Calculated properties

r2SCAN run on La6Au2N (P21/c, #14) finished: volume = 29.8 Å³/atom
derived from HSE06, and from the study of self-trapping (r2SCAN, with the carrier's self-interaction removed), with any spin-orbit correction run on orthorhombic CaTiO3 finished: calculated band gap, with any spin-orbit shift, less the depth of the self-trapped hole's level = 2.48 eV